Computed values

When MgCaSrAs2 in Cmc21, #36 is calculated with r²SCAN+rVV10 shifted to the HSE06 gap, the refractive index n_a at 589 nm is 3.23, the RI at 589 nm (along b) is 3.23 and the real part of the refractive index for E ∥ c at 589 nm is 3.22.

When KAlSe2 in C2/c is calculated with r²SCAN+rVV10 shifted to the HSE06 gap, the RI at 589 nm (along b) is 2.08, the index of refraction for 589 nm light polarized perpendicular to the bc-plane is 2.10 and the real part of the refractive index for E ∥ c at 589 nm is 2.19.